[rigid-ion Morse (force field)] Ca2SiGeO6 (Fm-3m): lowest Γ-point phonon frequency excluding acoustic modes (imaginary reported as negative) = -54.69 cm^-1
[r²SCAN] LiTiRhPb (F-43m) (remark: without LO-TO splitting): top zone-centre optical mode = 380 cm^-1
[PBEsol] HgSnN2 (I-42d): cell volume per atom = 16.0 Å³/atom
[MACE-MPA-0 (machine-learned potential)] MnFeCoSn (Pmmm), at the lattice parameters of MnCoRuSn: lowest Γ-point phonon frequency excluding acoustic modes (imaginary reported as negative) = 106.8 cm^-1
[RPA@r2SCAN] NaCdP (F-43m): heat of formation = -0.39 eV per atom
[LDA] Hf3Zn (P4/mmm): calculated E_gap = 0.00 eV
[rev-vdW-DF2] Ba3SrI4Br4 (Pm): mh* (harmonic average over directions) = 0.858 m0
[PBEsol+D3] HgCd3Se2Te2 (Cmm2): mh* (harmonic average over directions) = 0.105 m0
[SevenNet-0 (machine-learned potential)] Ba2GeO4 (Pnma): heat of formation = -2.52 eV per atom
[r2SCANh+SOC] BaCaBeSb2 (Cmc21), pressurized to 1 GPa: calculated E_gap = 0.60 eV
[HSE06] Ta2VMoGa2 (P-4m2): cell volume per atom = 15.6 Å³/atom
[rVV10] HfTeH2 (R-3m): Hill-averaged shear modulus GH = 25.91 GPa, Young's modulus (Voigt–Reuss–Hill average) = 66.24 GPa, elastic stiffness coefficient c11 = 158.2 GPa, elastic stiffness coefficient c12 = 41.87 GPa, elastic stiffness coefficient c13 = 14.33 GPa, elastic stiffness coefficient c33 = 56.44 GPa
[r²SCAN] K2Na2SiCN4 (Cm): Γ-point frequency of the computational cell's topmost phonon branch = 1976 cm^-1
[SCAN+rVV10] MgY2F8 (C2/m): cell volume per atom = 12.7 Å³/atom
[PBEsol+D3(BJ)] Cs2Na2STe (P4mm): calculated E_gap = 2.31 eV
[vdW-DF2] NbRuPtCu (Pmmm): heat of formation = -0.31 eV per atom
[DD-r2SCANH] ordered AlP0.8As0.2 (Imm2), pressurized to 2 GPa: calculated E_gap = 2.28 eV
[r²SCAN] Mn2PdGe (P4/mmm): cell volume per atom = 15.1 Å³/atom
[HSEsol] Y2Ag4Ga3Si (Amm2): near-Fermi-level density of states (DOS, window half-width ≈ 0.4 eV) = 0.322 states/eV per atom, energy of mixing ΔE_mix (reference states: YAg2Si2 and YAg2Ga2, both in space group I4/mmm) = -6.098 meV/atom
[PBEsol] MgHgBe2Te4 (P3m1): cell volume per atom = 27.6 Å³/atom
[PBEsol] BaSr2Bi2 (P-3m1): lowest Γ-point phonon frequency excluding acoustic modes (imaginary reported as negative) = 52.37 cm^-1
[WC] Ti6O (P-31m), +2% (11-20) biaxial strain: near-Fermi-level density of states (DOS, window half-width ≈ 0.2 eV) = 0.855 states/eV per atom
[PBEsol] MgLaSn (I4/mmm) (remark: doubtful: the average over energy may be far from the value at the Fermi level itself, and can even change the other way): near-Fermi-level density of states (DOS, window half-width ≈ 0.2 eV) = 0.536 states/eV per atom
[HSE06] RuCo2GeSi2 (P4mm): calculated E_gap = 0.00 eV
[HLE17] Y2ScInN4 (Cmmm), pressurized to 2 GPa: calculated direct band gap = 1.345 eV
[MACE-MPA-0 (machine-learned potential)] Pt4Rh6LiAu (I4/mmm) (remark: without LO-TO splitting): top zone-centre optical mode = 334 cm^-1
[r²SCAN] Mg2ZnO3 (Cc), +1.2% (001) biaxial strain: unit-cell parameter a = 5.648 Å, cell length b = 9.771 Å, unit-cell parameter c = 5.559 Å, theoretical density = 3.732 g/cm³, mean nearest-neighbor separation = 1.976 Å, min. Zn–1NN distance = 1.992 Å
[PBEsol] Ag2CdI4 (I-42m), +1.2% (100) biaxial strain: static εr = 6.9
[r2SCAN+D3(BJ)] TiGeSi2O8 (Immm), (001) in-plane biaxial strain of +1.6%, no out-of-plane cell relaxation: static εr = 22.0
[LDA] Ca2H2BrI (P4mm), on the lattice of Sr2H2BrI (remark: without LO-TO splitting): top zone-centre optical mode = 896 cm^-1
[SevenNet-l3i5 (machine-learned potential)] SrIrGa3 (I4mm): lowest Γ-point phonon frequency excluding acoustic modes (imaginary reported as negative) = 46.60 cm^-1
[HSE06] Ge3Sn6C (R3m): heat of formation = 0.39 eV per atom